DFT results

When trigonal ZrAl4C4 [P-3m1] is calculated with r²SCAN, the F_vib including zero-point energy at 50 K is 84 meV/atom, the F_vib including zero-point energy at 100 K is 83 meV/atom, the F_vib including zero-point energy at 200 K is 78 meV/atom, the F_vib including zero-point energy at 298 K is 67 meV/atom, the F_vib including zero-point energy at 600 K is 2 meV/atom and the F_vib including zero-point energy at 1000 K is -139 meV/atom.
When scheelite-type NaReO4 is calculated with r²SCAN, the F_vib including zero-point energy at 50 K is 68 meV/atom, the F_vib including zero-point energy at 100 K is 65 meV/atom, the F_vib including zero-point energy at 200 K is 51 meV/atom, the F_vib including zero-point energy at 298 K is 29 meV/atom, the F_vib including zero-point energy at 600 K is -74 meV/atom and the F_vib including zero-point energy at 1000 K is -264 meV/atom.
When monoclinic Rb2U2O7 [P21/c] is calculated with r²SCAN, the F_vib including zero-point energy at 50 K is 51 meV/atom, the F_vib including zero-point energy at 100 K is 48 meV/atom, the F_vib including zero-point energy at 200 K is 32 meV/atom, the F_vib including zero-point energy at 298 K is 7 meV/atom, the F_vib including zero-point energy at 600 K is -109 meV/atom and the F_vib including zero-point energy at 1000 K is -318 meV/atom.
We ran r²SCAN on orthorhombic YAgSeS [Cmm2] and found that its F_vib including zero-point energy at 50 K is 25 meV/atom, its F_vib including zero-point energy at 100 K is 19 meV/atom, its F_vib including zero-point energy at 200 K is -5 meV/atom, its F_vib including zero-point energy at 298 K is -40 meV/atom, its F_vib including zero-point energy at 600 K is -192 meV/atom and its F_vib including zero-point energy at 1000 K is -453 meV/atom.
When orthorhombic Ru5Si3 [Pbam] is calculated with r²SCAN, the F_vib including zero-point energy at 50 K is 42 meV/atom, the F_vib including zero-point energy at 100 K is 40 meV/atom, the F_vib including zero-point energy at 200 K is 26 meV/atom, the F_vib including zero-point energy at 298 K is 3 meV/atom, the F_vib including zero-point energy at 600 K is -109 meV/atom and the F_vib including zero-point energy at 1000 K is -317 meV/atom.
When orthorhombic ordered Sc0.5Al0.5N [Pmc21] is calculated with r²SCAN, the F_vib including zero-point energy at 50 K is 83 meV/atom, the F_vib including zero-point energy at 100 K is 83 meV/atom, the F_vib including zero-point energy at 200 K is 78 meV/atom, the F_vib including zero-point energy at 298 K is 67 meV/atom, the F_vib including zero-point energy at 600 K is 2 meV/atom and the F_vib including zero-point energy at 1000 K is -139 meV/atom.
When InN is calculated with r²SCAN, the F_vib including zero-point energy at 50 K is 62 meV/atom, the F_vib including zero-point energy at 100 K is 59 meV/atom, the F_vib including zero-point energy at 200 K is 48 meV/atom, the F_vib including zero-point energy at 298 K is 28 meV/atom, the F_vib including zero-point energy at 600 K is -68 meV/atom and the F_vib including zero-point energy at 1000 K is -250 meV/atom.
When LiYb2Cl5 [C2/c] is calculated with r²SCAN, the F_vib including zero-point energy at 50 K is 27 meV/atom, the F_vib including zero-point energy at 100 K is 22 meV/atom, the F_vib including zero-point energy at 200 K is 0.0 meV/atom, the F_vib including zero-point energy at 298 K is -34 meV/atom, the F_vib including zero-point energy at 600 K is -179 meV/atom and the F_vib including zero-point energy at 1000 K is -432 meV/atom.
We ran r²SCAN on orthorhombic La2CuInS5 [Pnma] and found that its F_vib including zero-point energy at 50 K is 32 meV/atom, its F_vib including zero-point energy at 100 K is 28 meV/atom, its F_vib including zero-point energy at 200 K is 9 meV/atom, its F_vib including zero-point energy at 298 K is -20 meV/atom, its F_vib including zero-point energy at 600 K is -154 meV/atom and its F_vib including zero-point energy at 1000 K is -389 meV/atom.
When cubic Mn2VGa [Fm-3m] is calculated with r²SCAN, the F_vib including zero-point energy at 50 K is 34 meV/atom, the F_vib including zero-point energy at 100 K is 32 meV/atom, the F_vib including zero-point energy at 200 K is 16 meV/atom, the F_vib including zero-point energy at 298 K is -10 meV/atom, the F_vib including zero-point energy at 600 K is -133 meV/atom and the F_vib including zero-point energy at 1000 K is -354 meV/atom.
When Cu2In2O5 [Pna21] is calculated with r²SCAN, the F_vib including zero-point energy at 50 K is 60 meV/atom, the F_vib including zero-point energy at 100 K is 59 meV/atom, the F_vib including zero-point energy at 200 K is 49 meV/atom, the F_vib including zero-point energy at 298 K is 31 meV/atom, the F_vib including zero-point energy at 600 K is -60 meV/atom and the F_vib including zero-point energy at 1000 K is -238 meV/atom.
When orthorhombic CaZrO3 [Pnma] is calculated with r²SCAN, the F_vib including zero-point energy at 50 K is 60 meV/atom, the F_vib including zero-point energy at 100 K is 59 meV/atom, the F_vib including zero-point energy at 200 K is 50 meV/atom, the F_vib including zero-point energy at 298 K is 33 meV/atom, the F_vib including zero-point energy at 600 K is -57 meV/atom and the F_vib including zero-point energy at 1000 K is -233 meV/atom.